Simulation summary

1. μ-phase Ta₇Fe₆ (10-11) surface: r²SCAN specific surface energy 2.91 J m-2
2. PrGaC in Cmcm: r²SCAN, with independent particles extinction coefficient κ of the film at a wavelength of 193 nm 2.03, 193 nm refractive index (RI) of the film 1.68, film thickness required to reach an optical density of 3 at 193 nm 53 nm
3. CaY3Ag4 in P4/mmm: r²SCAN+rVV10 formation energy -0.30 eV per atom
4. Ti₃O in R-3c, spin-unpolarized: r²SCAN bulk modulus K 164 GPa
5. CdGeAsP (114) surface in I2₁2₁2₁: r²SCAN (remark: may be polar) specific surface energy 0.77 J m-2
6. As₂SeS₂ in P2₁/c: r²SCAN+rVV10 mean atomic volume 24.1 Å^3/atom
7. tin diselenide in Fdd2: HSE06+D3 formation energy -0.33 eV per atom; vs measured: SnSe2 (P-3m1): formation enthalpy -124.7 kJ/mol (298 K)
8. SiBr₂Cl in C2/m: HSE formation energy -1.00 eV per atom
9. Ca₂BeN₂ in P2₁/c: HSE calculated band gap 3.12 eV
10. Ba₂VN₃ in Cmce: r²SCAN rigidity modulus 34 GPa, Young's modulus 88 GPa
11. Ti₂AlSi₃ (001) surface in Amm2: r²SCAN+rVV10 specific surface energy 1.86 J m-2
12. Cu₂SiTe₂Se in Cmc2₁: r²SCAN+rVV10 total magnetic moment per atom 0.00 μB per atom
13. silicon monoselenide in Pnma: r²SCAN with independent particles and HSE06's gap, where absorption reaches 1 per μm (remark: by direct transitions alone, 1.07 eV above the indirect gap) optical absorption edge taken at α = 1 μm⁻¹ 1.54 eV
14. TiOF in Pmmn: r²SCAN ΔR between polarizations at 633 nm 63 points
15. Sm₃WO₆Cl₃ (21-30) surface in P6₃/m: r²SCAN+rVV10 (remark: perhaps lowered by a distortion) specific surface energy 0.82 J m-2
16. BaRh₆Si₄ in P-6m2: r²SCAN with the coupling to phonons linear specific heat coefficient γ_el (r2SCAN, incl. any SOC correction) 10.33 mJ/(mol K²)
17. KTaO(P2O7) in P21/c: r²SCAN (remark: without LO-TO splitting) highest optical phonon frequency at Γ 1300 cm-1
18. Sn3O4 in P21/c: r²SCAN mean atomic volume 16.8 Å^3/atom
19. Hf₂TiC₃ in P-3m1: r²SCAN rigidity modulus 189 GPa, Young's modulus 453 GPa
20. Sb3AsTe6 in P21/m, (10-2) surface: r²SCAN+rVV10 VBM depth below vacuum 4.74 eV
21. Li₂PtIn in F-43m: r²SCAN+rVV10 mean atomic volume 15.7 Å^3/atom
22. alpha-BaHf(PO₄)₂: HSE calculated band gap 6.83 eV
23. Mn₃FeGe₂ in Ibam: r²SCAN max. atomic moment 3.73 Bohr magnetons, magnetization 0.00 T, abs(P(E_F)) 0.00 %, ferromagnetic stabilization energy relative to the lowest competing magnetic order -19 meV per magnetic atom
24. Mg2In2Se4S in P-3m1: r²SCAN bulk modulus K 28 GPa